DFT results

[r2SCAN] HfWTi2O8 in Cmmm: enthalpy of formation = -3.06 eV atom⁻¹
[PBE+D3(BJ)] Na2Si2O5 in I41/a (remark: doubtful: it includes the strain energy of another functional's geometry): enthalpy of formation = -2.53 eV atom⁻¹; vs lab value: Na2Si2O5 (SOL-A): formation enthalpy = -590.36 kcal/mol (298 K)